First-principles data

compound; space group; system; functional; remark; electron effective mass [m_e]
B2NP; P-4m2; -; PBEsol; doubtful: the gap is so narrow that the bands may be inverted; 0.23
Pd3Rb2Te4; Fddd; ε = +3% along [100], all other strain components zero; PBE; -; 0.59
Ti2HfPb3O9; Pm; -; r2SCAN; doubtful; 1.12
alpha-BeCl2; Ibam; uniaxial strain ε = +1.5% along [001]; r2SCAN+D3(BJ); -; 0.62